Within r²SCAN+rVV10, InLaAs (P4/nmm, #129) is found to have a mean Bader basin volume V_Bader of La of 23.3 Å3, a mean Bader basin volume V_Bader of In of 28.7 Å3 and a mean Bader basin volume V_Bader of As of 32.6 Å3.
Within r2SCAN meta-GGA, RuMnV (I4mm, #107) is found to have a mean Bader basin volume V_Bader of V of 10.3 Å3, a mean Bader basin volume V_Bader of Mn of 12.5 Å3 and a mean Bader basin volume V_Bader of Ru of 18.1 Å3.
Within r²SCAN+rVV10, BiCoLa3 (Pnma, #62) is found to have a mean Bader basin volume V_Bader of La of 26.6 Å3, a mean Bader basin volume V_Bader of Co of 26.3 Å3 and a mean Bader basin volume V_Bader of Bi of 44.3 Å3.
Sn3Ca5Sr2N2 (Cmmm, #65) was studied in r2SCAN meta-GGA, where its mean Bader basin volume V_Bader of Sr equals 19.6 Å3, its mean Bader basin volume V_Bader of Ca equals 15.4 Å3, its mean Bader basin volume V_Bader of Sn equals 50.0 Å3 and its mean Bader basin volume V_Bader of N equals 20.9 Å3.